crystal & space group & theory & result \\
\hline
yttrium zirconium antimonide Y$_4$ZrSb$_5$ & I4/mmm, tetragonal & r2SCAN+rVV10 & absorption cross section per particle volume (C$_{abs}$/V) for a small sphere immersed in water, 400 to 700 nm 13 μm²/μm³; absorption cross section per particle volume (C$_{abs}$/V) for a small sphere immersed in water, 700 to 1350 nm 6.3 μm²/μm³ \\
Ti$_4$Pd$_3$Cu$_2$ intermetallic & C2/m, monoclinic & r²SCAN & E$_f$ -0.37 eV/atom \\
Ca$_3$PtAu intermetallic & P2$_1$/c, monoclinic & r²SCAN & DOS at the Fermi level (SOC included) 0.50 per eV per atom \\
niobium vanadium germanide Nb$_2$VGe$_2$ & P4/mbm, tetragonal & r²SCAN & reflectivity (450 nm) 49 %; reflectivity (550 nm) 50 %; reflectivity (633 nm) 55 %; reflectivity (650 nm) 55 % \\
Mg16PdAl12 & R3m & r²SCAN & plasma frequency ω$_p$ 3.91 eV; Fermi velocity v$_F$ (rms) 5.88 ×10⁵ m/s; electrical resistivity times electron MFP 20.5 ×10⁻¹⁶ Ω m²; lowest free-carrier plasma energy 3.78 eV; maximum plasma frequency 3.97 eV; ρλ product along the best axis 20.2 ×10⁻¹⁶ Ω m² \\
CaMg$_2$Sn$_3$ intermetallic & Cmmm, orthorhombic & r²SCAN & bulk elastic modulus 47 GPa \\
potassium strontium protactinium sulfide K$_2$SrPaS$_4$ & P2/m, monoclinic & r2SCAN+rVV10 shifted to the HSE06 gap & n (λ = 589 nm, E at 33° to c) 2.06; refractive index at 589 nm for light polarized along b 2.17; refractive index for 589 nm light polarised at an angle of 14° to the a-axis 2.28 \\
TlP$_2$IO$_8$ & C2/m, monoclinic & HSE06 & calculated energy band gap 3.54 eV \\